monoclinic Al3GaN3As (space group Cm) (8 GPa) was studied in DFT-PBEsol, where its minimum optical phonon frequency ω_min at the Γ point (imaginary modes negative) equals 91.87 cm^-1.